compound & symmetry & theory & result \\
\hline
triclinic Ca10Al3Ti4Ta3Si10O50 & P-1, triclinic & r2SCAN with spin–orbit coupling & valence spin splitting 0.00 meV; valence spin splitting coefficient α 0.00 eV Å; conduction spin splitting 0.00 meV; conduction spin splitting coefficient α 0.00 eV Å \\
monoclinic InNb(PO4)2 & C2/m, monoclinic & r2SCAN with spin–orbit coupling & valence spin splitting 0.00 meV; valence spin splitting coefficient α 0.00 eV Å; conduction spin splitting 0.00 meV; conduction spin splitting coefficient α 0.00 eV Å \\
monoclinic SrYCuTe3 & P21/m, monoclinic & r2SCAN with spin–orbit coupling & valence spin splitting 0.00 meV; valence spin splitting coefficient α 0.00 eV Å; conduction spin splitting 0.00 meV; conduction spin splitting coefficient α 0.00 eV Å \\
tetragonal Ba2PtO4 & I41/acd, tetragonal & r2SCAN with spin–orbit coupling & valence spin splitting 0.00 meV; valence spin splitting coefficient α 0.00 eV Å; conduction spin splitting 0.00 meV; conduction spin splitting coefficient α 0.00 eV Å \\
orthorhombic C5H6OS & P212121, orthorhombic & r2SCAN with spin–orbit coupling & valence spin splitting 0.00 meV; conduction spin splitting 1 meV \\
monoclinic LaAsP4 & P21/m, monoclinic & r2SCAN with spin–orbit coupling & valence spin splitting 0.00 meV; valence spin splitting coefficient α 0.00 eV Å; conduction spin splitting 0.00 meV; conduction spin splitting coefficient α 0.00 eV Å \\
LiNbO2 & P63/mmc & r2SCAN with spin–orbit coupling & valence spin splitting 0.00 meV; valence spin splitting coefficient α 0.00 eV Å; conduction spin splitting 0.00 meV; conduction spin splitting coefficient α 0.00 eV Å \\
tetragonal Fr4HfS4 & I-42m, tetragonal & r2SCAN with spin–orbit coupling & valence spin splitting 4 meV; valence spin splitting coefficient α 0.07 eV Å; conduction spin splitting 0.00 meV \\
cubic RbNa3Ca4Cl12 & Im-3, cubic & r2SCAN with spin–orbit coupling & valence spin splitting 0.00 meV; valence spin splitting coefficient α 0.00 eV Å; conduction spin splitting 0.00 meV; conduction spin splitting coefficient α 0.00 eV Å \\
Tl3AsS4 & Pnma & r2SCAN with spin–orbit coupling & valence spin splitting 0.00 meV; valence spin splitting coefficient α 0.00 eV Å; conduction spin splitting 0.00 meV; conduction spin splitting coefficient α 0.00 eV Å \\
monoclinic Rb4SnO3 & Cc, monoclinic & r2SCAN with spin–orbit coupling & valence spin splitting 0.00 meV; conduction spin splitting 0.00 meV \\
Ba2GeO2Te2 & P21/m & r2SCAN with spin–orbit coupling & valence spin splitting 0.00 meV; valence spin splitting coefficient α 0.00 eV Å; conduction spin splitting 0.00 meV; conduction spin splitting coefficient α 0.00 eV Å \\